First-principles data

HSE12 predicts that a sheet of AuCoF6 in P-1 (3 layers) has a calculated band gap of 3.19 eV.
DFT (r2SCAN) gives a Pd₃Te₂(110) slab in Cmcm (14.8-Å-thick slab) a surface energy of 0.71 J/m².
DFT (PBEsol) gives Sb substituting for Sn in Sc2Pd2Sn in P4/mbm (1 in 6) a density of states within about 0.4 eV of the Fermi level of 0.560 states/eV per atom.
hybrid DFT (HSE06) gives a V_Ir (q = 0) center (site 2 of 3) in Ir₂K₃O₆ in R3̄ (44-atom simulation cell) a calculated widest gap near the Fermi level of 1.202 eV, a calculated gap between filled and empty levels of 1.202 eV and a net spin moment of the cell of 3 μB.
DFT (PBEsol) predicts that a V_Na (q = 0) center in Na₂FrSbS₄ in I4̄2m (32-atom simulation cell) (remark: doubtful: the moment doesn't fit the electron count, so bands are partly filled on this k-mesh) has a calculated widest gap near the Fermi level of 2.235 eV and a calculated gap between filled and empty levels of 0.000 eV.
AM05 predicts that Ca₉TeSe₂C₉ in P6̄2m (remark: doubtful: it includes the strain energy of another functional's geometry) has an energy of formation of -0.52 eV per atom.
r2SCAN+rVV10 gives a Cr_Mn center in CoMnO₄ in Imma (sublattice concentration 1/4) (remark: doubtful: the average over energy may be far from the value at the Fermi level itself, and can even change the other way) a density of states within about 0.4 eV of the Fermi level of 0.281 states/eV per atom and a spin polarisation near the Fermi level of -32.56 %.
PET-OMat-S (machine-learned potential) predicts that a Vac_Al (q = 0) center in AlAuV₄C₂ in P6̄m2 (32-atom cell, chemical potentials of the pure elements) has a defect formation energy of 2.79 eV.